DFT results

FeZr6Te2 (P-62m), under biaxial strain of +3% in the (0001) plane
functional: PET-OMat-S (machine-learned potential)
energy difference ΔE with respect to the unstrained lattice: 19.70 meV atom⁻¹
mean in-plane stress σ_∥ (positive = tensile): 5.216 GPa

ordered Sn0.5Ge0.5Se2 (P21/c), uniaxial [010] strain of +1.6%
functional: PBEsol
energy difference ΔE with respect to the unstrained lattice: 0.314 meV atom⁻¹
applied uniaxial stress (σ > 0 for tension): 0.247 GPa

zinc-blende Si0.5Ge0.5 (F-43m)
functional: B3LYP
calculated minimum direct band gap: 2.384 eV

Cd3B2Pb3C2 (P-6m2), external pressure of 16 GPa
functional: SCAN
density of states within about 0.2 eV of the Fermi energy: 0.297 states/eV per atom